DFT results

compound & symmetry & theory & result \\
\hline
Cu₃Pd₁₂Fe & #123 & r²SCAN & shortest Fe–Pd bond length 2.71 Å; shortest Pd–Cu bond length 2.71 Å; Pd–Pd nearest-neighbor distance 2.71 Å \\
Ga₂ZnMg₉ & #123 & r²SCAN & ρλ figure of merit along the worst transport axis 11.2 ×10⁻¹⁶ Ω m² \\
FrGaS2 & C2/c & r2SCAN+rVV10 & electron density-of-states effective mass 0.31 mₑ; N_C (300 K) 4.4e+18 per cm³; energy difference between the first and second conduction bands 0.41 eV; hole eff. mass 3.0 mₑ; hole density-of-states effective mass 5.2 mₑ; effective DOS N_v (T = 300 K) 2.9e+20 per cm³ \\
Al₂Zn₄Ag & #166 & r²SCAN & silver electric field gradient (V_zz) 4.20 ×10²¹ V/m²; electric field gradient asymmetry η at the silver nucleus 0.00; aluminum electric field gradient (V_zz) 0.55 ×10²¹ V/m²; electric field gradient asymmetry η at the aluminum nucleus 0.00; magnitude of the Al quadrupole coupling constant 1.96 MHz; highest Al NQR frequency 0.589 MHz \\
AgRhRb₂H₆ & #164 & r²SCAN & per-atom electron population of the occupied Rb(4p) states 6.0; centre of gravity of the occupied Rb 4p states with respect to the top of the valence band -10.54 eV; per-atom electron population of the occupied Rh(4d) states 8.4; centre of gravity of the occupied Rh 4d states with respect to the top of the valence band -1.66 eV; per-atom electron population of the occupied Ag(4d) states 9.9; centre of gravity of the occupied Ag 4d states with respect to the top of the valence band -2.73 eV \\
Mn2NiGaN & P4/mmm & r²SCAN & volume dependence of the magnetic moment, ∂ln m/∂ln V 0.87; bulk modulus (K) 146 GPa \\
Zr₄CON₂ & #10 & r²SCAN & per-atom electron population of the occupied N(2p) states 4.1; N 2p-band center vs. E_F (occupied states) -5.40 eV \\
ZnCo₃Zr₄ & #25 & r²SCAN & largest local spin moment inside an integration sphere 1.23 Bohr magnetons \\
ZnCs₆F₈ & #148 & r²SCAN & electron density-of-states effective mass 0.50 mₑ; N_C (300 K) 8.9e+18 per cm³; energy difference between the first and second conduction bands 1.08 eV; hole density-of-states effective mass 38 mₑ; effective DOS N_v (T = 300 K) 6e+21 per cm³; splitting of the top two valence bands 0.00 eV \\
ZrPt9In2 & P4/mmm & r²SCAN & N(E_F) with SOC 0.53 per eV per atom \\
Y₂NBrCl₂ & #12 & r2SCAN+rVV10 & energy above the convex hull 21 meV/atom; energy of cohesion 5.31 eV atom⁻¹; density 3.91 g/cc \\
C₂₀H₂₀N₆O₈Zn & #2 & HSE06 & calculated E_gap 3.9 eV \\
AgVF6 & R-3 & r2SCAN shifted to the HSE06 gap & zero-frequency electronic refractive index 2.09; electronic part of the relative permittivity (ε_el) 4.36; optical constant n at 589 nm 3.00; static electronic birefringence 0.106; birefringence at a wavelength of 589 nm 0.230; optical absorption edge at 1 μm⁻¹ (direct transitions only) 2.21 eV \\
Al₃Ag₃Mg & #148 & r²SCAN & ratio of absorption cross-section to particle volume for a small sphere suspended in water at wavelengths of 400 to 700 nm 11 μm²/μm³; ratio of absorption cross-section to particle volume for a small sphere suspended in water at wavelengths of 700 to 1350 nm 8.6 μm²/μm³ \\
Au₄Cu₅Ta & #123 & r²SCAN & average QTAIM charge of Ta 1.07 e; average QTAIM charge of Cu 0.14 e; average QTAIM charge of Au -0.45 e \\
VRu2Be & P4/mmm & r²SCAN & enthalpy of formation -0.4 eV atom⁻¹ \\